| Compound | Symmetry | Case | Functional | Calculated electronic band gap [eV] |
|---|---|---|---|---|
| rhombohedral Ga3RuCaLi | R3m, no. 160 | -0.75% biaxial strain in the (0001) plane | DFT-HSE06 | 0.0 |
| Mg2SeTe | P3m1 | - | DFT-HSE06 | 2.6 |
| tetragonal CdSr2O3 | I4/mmm, no. 139 | - | r²SCANh | 2.7 |
| orthorhombic Ga2AlZn3Y6 | Immm, no. 71 | - | DFT-PBEsol | 0.0 |